DFT results

monoclinic CuAl (C2/m, no. 12) / DFT (r2SCAN) / TCR at 300 K: 0.38 % per K / specific electrical resistance at 77 K: 0.99 μΩ-cm / resistivity of a 8 nm nanowire along the most favorable of the three axes at 300 K: 17 μΩ-cm / current-weighted carrier mean free path ℓ (300 K): 19 nm / transport relaxation time τ$_{tr}$ (Drude model, 300 K): 17 fs / electronic heat conductivity λ$_e$ at 300 K by the Wiedemann–Franz–Lorenz law: 110 W/mK
FeSi-type ZrSb / DFT (r2SCAN) / TCR at 300 K: 0.36 % per K / specific electrical resistance at 77 K: 3.6 μΩ-cm / resistivity of a 8 nm nanowire along the most favorable of the three axes at 300 K: 44 μΩ-cm / current-weighted carrier mean free path ℓ (300 K): 8.6 nm / transport relaxation time τ$_{tr}$ (Drude model, 300 K): 14 fs / electronic heat conductivity λ$_e$ at 300 K by the Wiedemann–Franz–Lorenz law: 32 W/mK
hexagonal ThRhGa (P-62m, no. 189) / PBEsol+SOC / TCR at 300 K: 0.35 % per K / specific electrical resistance at 77 K: 8.5 μΩ-cm / resistivity of a 8 nm nanowire along the most favorable of the three axes at 300 K: 41 μΩ-cm / current-weighted carrier mean free path ℓ (300 K): 4.3 nm / transport relaxation time τ$_{tr}$ (Drude model, 300 K): 11 fs / electronic heat conductivity λ$_e$ at 300 K by the Wiedemann–Franz–Lorenz law: 16 W/mK
orthorhombic Pd$_2$Zn (Pnma, no. 62) / DFT (r2SCAN) / TCR at 300 K: 0.35 % per K / specific electrical resistance at 77 K: 1.1 μΩ-cm / resistivity of a 8 nm nanowire along the most favorable of the three axes at 300 K: 12 μΩ-cm / current-weighted carrier mean free path ℓ (300 K): 32 nm / transport relaxation time τ$_{tr}$ (Drude model, 300 K): 38 fs / electronic heat conductivity λ$_e$ at 300 K by the Wiedemann–Franz–Lorenz law: 120 W/mK
hexagonal WNiP (P-62m, no. 189) / DFT (r2SCAN) / TCR at 300 K: 0.38 % per K / specific electrical resistance at 77 K: 15 μΩ-cm / resistivity of a 8 nm nanowire along the most favorable of the three axes at 300 K: 130 μΩ-cm / current-weighted carrier mean free path ℓ (300 K): 2.4 nm / transport relaxation time τ$_{tr}$ (Drude model, 300 K): 5.5 fs / electronic heat conductivity λ$_e$ at 300 K by the Wiedemann–Franz–Lorenz law: 7.1 W/mK
orthorhombic BaRhIn$_2$ (Cmcm, no. 63) / DFT (r2SCAN) / TCR at 300 K: 0.34 % per K / specific electrical resistance at 77 K: 6.3 μΩ-cm / resistivity of a 8 nm nanowire along the most favorable of the three axes at 300 K: 37 μΩ-cm / current-weighted carrier mean free path ℓ (300 K): 7.3 nm / transport relaxation time τ$_{tr}$ (Drude model, 300 K): 11 fs / electronic heat conductivity λ$_e$ at 300 K by the Wiedemann–Franz–Lorenz law: 24 W/mK
orthorhombic BaCd$_2$ (Imma, no. 74) / DFT (r2SCAN) / TCR at 300 K: 0.34 % per K / specific electrical resistance at 77 K: 18 μΩ-cm / resistivity of a 8 nm nanowire along the most favorable of the three axes at 300 K: 92 μΩ-cm / current-weighted carrier mean free path ℓ (300 K): 4.9 nm / transport relaxation time τ$_{tr}$ (Drude model, 300 K): 8.0 fs / electronic heat conductivity λ$_e$ at 300 K by the Wiedemann–Franz–Lorenz law: 9.6 W/mK
hexagonal PrRu₃B₂ (P6/mmm) / DFT (r2SCAN) / TCR at 300 K: 0.37 % per K / specific electrical resistance at 77 K: 5.7 μΩ-cm / resistivity of a 8 nm nanowire along the most favorable of the three axes at 300 K: 31 μΩ-cm / current-weighted carrier mean free path ℓ (300 K): 3.5 nm / transport relaxation time τ$_{tr}$ (Drude model, 300 K): 6.8 fs / electronic heat conductivity λ$_e$ at 300 K by the Wiedemann–Franz–Lorenz law: 21 W/mK